DFT results

Fe2Co2Pt (I4mm, no. 107) was studied in PBE, where its DOS within ~0.2 eV of E_F equals 0.640 states/eV per atom, its spin polarisation near the Fermi level equals -44.10 % and its maximum local spin moment equals 2.846 μ_B.